First-principles data

[MACE-MPA-0 (machine-learned potential)] Al₅NPAs₃ (Imm2) (remark: without LO-TO splitting): highest zone-center phonon frequency = 442 cm-1
[r2SCAN] Co₂Ni₂SnGe (Pmc2₁): density of states within about 0.4 eV of the Fermi level = 0.481 states/eV per atom, spin polarisation near the Fermi level = -21.79 %, largest spin moment on one atom = 1.365 μB
[SG4] Ti₂InN (R3m): formation energy = -1.17 eV/atom
[GFN1-xTB (tight binding)] Pb₆STe₅ (C2/m), under biaxial strain of +2% in the (010) plane: energy relative to the unstrained cell = 11.50 meV/atom, mean in-plane stress, positive in tension = 3.122 GPa
[r2SCAN] Yb2O2S (P-3m1), at 3 GPa (remark: 4f levels left out): hole mass (harmonic mean over directions) = 0.901 m_e
[PET-OMAD-S (machine-learned potential)] Zr₄Ta₄SiGe₃ (Pm): shear modulus (Hill average) = 79.86 GPa, Young's modulus (Hill average) = 203.3 GPa, Poisson's ratio (Hill average) = 0.273, longitudinal speed of sound in a polycrystal = 4.982 km/s, transverse speed of sound in a polycrystal = 2.783 km/s, elastic Debye temperature = 352.5 K
[r2SCAN] WFeNi6 (P4/mmm), at 5 GPa: density of states within about 0.2 eV of the Fermi level = 0.883 states/eV per atom, spin polarisation near the Fermi level = -8.23 %, largest spin moment on one atom = 3.253 μB
[HLE17] chalcopyrite CuAlS2 (I-42d): calculated smallest direct gap = 2.846 eV; vs measured: band gap = 3.5 eV (chalcopyrite)
[r2SCAN] BaLaNiSbO6 (Cm), at 4 GPa: net magnetic moment = 0.20 μB/atom
[r2SCAN] La₃In₃ZrTe₈ (R3̄m): formation energy = -1.20 eV/atom
[EAM (force field)] B2 CoFe, uniaxially strained by +1.6% along [001]: energy relative to the unstrained cell = 0.668 meV/atom, uniaxial stress, positive in tension = 1.183 GPa
[r2SCAN] RuNi₃Ge₂Si₂ (Amm2), uniaxially strained by -1% along [010]: volume = 12.6 Å³/atom
[mBEEF] HfInTe₂ (R3̄m): formation energy = -0.54 eV/atom
[r2SCAN] BaCuAs (I4₁md): volume = 24.9 Å³/atom
[SG4] Ag₈In₂Sb (C2/m) (remark: doubtful: it includes the strain energy of another functional's geometry): formation energy = 0.06 eV/atom
[PBEsol] ZrVCu₂Pb₄ (P4mm): lowest optical phonon at the zone centre (negative if imaginary) = 20.97 cm⁻¹
[LAK] Sn₂C₅Si (Pmm2): density of states within about 0.2 eV of the Fermi level = 0.214 states/eV per atom
[r2SCAN] Sr₂PdLiAs₂ (P6̄m2): lattice constant a = 4.351 Å, lattice constant c = 8.641 Å, density = 5.139 g/cm³, mean distance to the nearest neighbour = 2.771 Å, shortest distance from As to its first shell of neighbours = 2.512 Å, longest distance from As to its first shell of neighbours = 2.512 Å
[PBEsol] Mn₂FeIr₂CoGa₂ (P4̄m2): lowest optical phonon at the zone centre (negative if imaginary) = 77.03 cm⁻¹
[MACE-MPA-0 (machine-learned potential)] YTaN₂O (P2₁/c): shear modulus (Hill average) = 77.20 GPa, Young's modulus (Hill average) = 202.5 GPa, Poisson's ratio (Hill average) = 0.312, longitudinal speed of sound in a polycrystal = 5.896 km/s, transverse speed of sound in a polycrystal = 3.084 km/s, elastic Debye temperature = 438.6 K
[rigid-ion Morse (force field)] Mg₂SnGeO₆ (C2/m): volume = 10.2 Å³/atom
[HSE06] pyrite-type GeN₂, uniaxially strained by -2% along [111]: calculated band gap = 4.15 eV
[r2SCAN] Li₂PbSnS₂Se₂ (P4̄2₁m): volume = 25.2 Å³/atom
[rVV10] Ta₄Se₃S₅ (R3m): formation energy = -0.97 eV/atom